DFT results

| formula | space group | system | functional | remark | isotropic hyperfine parameter a for ²⁷Al [MHz] | b(²⁷Al) = (A_∥ − A_iso)/2 [MHz] |
|---|---|---|---|---|---|---|
| theta-alumina | - | Hf at the Al position, charge 0, spin 1/2, on the Al site with 6 O at a mean 1.93 Å, about Cs symmetry, nucleus: Al with 6 O at 1.81 to 1.99 Å, 3.05 Å from the atom with the most spin, mean of 2 alike | HSE06 hybrid DFT | the isotropic part lacks core polarization | 65.4 | 1.72 |
| wurtzite AlN | P63mc | Sn on Al's site, charge 0, spin 1/2, about Cs symmetry, nucleus: Al with 4 N at 1.88 to 1.91 Å, 3.0 Å from the atom with the most spin, mean of 2 alike | r2SCAN on HSE06 geometries | this charge is never the stable one; the isotropic part lacks core polarization | -11.5 | 1.07 |